{"compound": "C₇H₅Br₂O₂Re", "space_group": "P2₁/m, No. 11", "method": "r²SCAN+rVV10 shifted to the HSE06 gap", "absorption threshold for vertical transitions at α = 1 μm⁻¹ [eV]": 2.93, "calculated onset energy in excess of the band gap E_g [eV]": 0.34, "absorption threshold for vertical transitions at α = 10 μm⁻¹ [eV]": 3.49, "optical absorption coefficient for vertical transitions at a wavelength of 589 nm [per μm]": 0.00, "ideal solar cell efficiency η (thickness L = 0.5 μm, direct absorption) [%]": 4.6}
{"compound": "NdRb₅O₄", "space_group": "Pmmn, No. 59", "method": "r²SCAN+rVV10 shifted to the HSE06 gap", "remark": "4f levels left out", "absorption threshold for vertical transitions at α = 1 μm⁻¹ [eV]": 4.00, "calculated onset energy in excess of the band gap E_g [eV]": 1.03, "absorption threshold for vertical transitions at α = 10 μm⁻¹ [eV]": 4.54, "optical absorption coefficient for vertical transitions at a wavelength of 589 nm [per μm]": 0.00, "ideal solar cell efficiency η (thickness L = 0.5 μm, direct absorption) [%]": 0.6}
{"compound": "TaMg₂AcN₄", "space_group": "Pmn2₁, No. 31", "method": "r²SCAN shifted to the HSE06 gap", "absorption threshold for vertical transitions at α = 1 μm⁻¹ [eV]": 4.13, "calculated onset energy in excess of the band gap E_g [eV]": 1.16, "absorption threshold for vertical transitions at α = 10 μm⁻¹ [eV]": 4.47, "optical absorption coefficient for vertical transitions at a wavelength of 589 nm [per μm]": 0.00, "ideal solar cell efficiency η (thickness L = 0.5 μm, direct absorption) [%]": 0.3}
{"compound": "K3NaIn2Br6", "space_group": "C2/m", "method": "r²SCAN+rVV10 shifted to the HSE06 gap", "absorption threshold for vertical transitions at α = 1 μm⁻¹ [eV]": 3.74, "calculated onset energy in excess of the band gap E_g [eV]": 0.17, "absorption threshold for vertical transitions at α = 10 μm⁻¹ [eV]": 4.15, "optical absorption coefficient for vertical transitions at a wavelength of 589 nm [per μm]": 0.00, "ideal solar cell efficiency η (thickness L = 0.5 μm, direct absorption) [%]": 0.4}
{"compound": "Al₂PtBr₄Cl₄", "space_group": "C2/m, No. 12", "method": "r²SCAN+rVV10 shifted to the HSE06 gap", "absorption threshold for vertical transitions at α = 1 μm⁻¹ [eV]": 3.54, "calculated onset energy in excess of the band gap E_g [eV]": 0.24, "absorption threshold for vertical transitions at α = 10 μm⁻¹ [eV]": 4.70, "optical absorption coefficient for vertical transitions at a wavelength of 589 nm [per μm]": 0.00, "ideal solar cell efficiency η (thickness L = 0.5 μm, direct absorption) [%]": 0.9}
{"compound": "CCl₃F", "space_group": "Pbca, No. 61", "method": "r²SCAN+rVV10 shifted to the HSE06 gap", "absorption threshold for vertical transitions at α = 1 μm⁻¹ [eV]": 6.58, "calculated onset energy in excess of the band gap E_g [eV]": 0.26, "absorption threshold for vertical transitions at α = 10 μm⁻¹ [eV]": 7.02, "optical absorption coefficient for vertical transitions at a wavelength of 589 nm [per μm]": 0.00, "ideal solar cell efficiency η (thickness L = 0.5 μm, direct absorption) [%]": 0.0}
{"compound": "C12H16CaCl2N4O4", "space_group": "C2/c", "method": "r²SCAN+rVV10 shifted to the HSE06 gap", "absorption threshold for vertical transitions at α = 1 μm⁻¹ [eV]": 4.88, "calculated onset energy in excess of the band gap E_g [eV]": 0.04, "absorption threshold for vertical transitions at α = 10 μm⁻¹ [eV]": 5.00, "optical absorption coefficient for vertical transitions at a wavelength of 589 nm [per μm]": 0.00, "ideal solar cell efficiency η (thickness L = 0.5 μm, direct absorption) [%]": 0.0}
{"compound": "Na6U2Mo4O21", "space_group": "P-1", "method": "r²SCAN shifted to the HSE06 gap", "absorption threshold for vertical transitions at α = 1 μm⁻¹ [eV]": 4.10, "calculated onset energy in excess of the band gap E_g [eV]": 0.01, "absorption threshold for vertical transitions at α = 10 μm⁻¹ [eV]": 4.15, "optical absorption coefficient for vertical transitions at a wavelength of 589 nm [per μm]": 0.00, "ideal solar cell efficiency η (thickness L = 0.5 μm, direct absorption) [%]": 0.0}
{"compound": "RbPCl₆", "space_group": "C2/c, No. 15", "method": "r²SCAN+rVV10 shifted to the HSE06 gap", "absorption threshold for vertical transitions at α = 1 μm⁻¹ [eV]": 3.50, "calculated onset energy in excess of the band gap E_g [eV]": 0.18, "absorption threshold for vertical transitions at α = 10 μm⁻¹ [eV]": 4.23, "optical absorption coefficient for vertical transitions at a wavelength of 589 nm [per μm]": 0.00, "ideal solar cell efficiency η (thickness L = 0.5 μm, direct absorption) [%]": 1.2}
{"compound": "Cu₂CsAtCl₂", "space_group": "P2₁/m, No. 11", "method": "r²SCAN shifted to the HSE06 gap + SOC", "absorption threshold for vertical transitions at α = 1 μm⁻¹ [eV]": 2.93, "calculated onset energy in excess of the band gap E_g [eV]": 0.14, "absorption threshold for vertical transitions at α = 10 μm⁻¹ [eV]": 3.71, "optical absorption coefficient for vertical transitions at a wavelength of 589 nm [per μm]": 0.00, "ideal solar cell efficiency η (thickness L = 0.5 μm, direct absorption) [%]": 5.3}
{"compound": "Ta₄CaO₁₁", "space_group": "P6₃22, No. 182", "method": "r²SCAN shifted to the HSE06 gap", "absorption threshold for vertical transitions at α = 1 μm⁻¹ [eV]": 5.23, "calculated onset energy in excess of the band gap E_g [eV]": 0.08, "absorption threshold for vertical transitions at α = 10 μm⁻¹ [eV]": 5.42, "optical absorption coefficient for vertical transitions at a wavelength of 589 nm [per μm]": 0.00, "ideal solar cell efficiency η (thickness L = 0.5 μm, direct absorption) [%]": 0.0}
{"compound": "MgHF₃", "space_group": "P2₁/m, No. 11", "method": "r²SCAN+rVV10 shifted to the HSE06 gap", "absorption threshold for vertical transitions at α = 1 μm⁻¹ [eV]": 9.67, "calculated onset energy in excess of the band gap E_g [eV]": 0.09, "absorption threshold for vertical transitions at α = 10 μm⁻¹ [eV]": 10.46, "optical absorption coefficient for vertical transitions at a wavelength of 589 nm [per μm]": 0.00, "ideal solar cell efficiency η (thickness L = 0.5 μm, direct absorption) [%]": 0.0}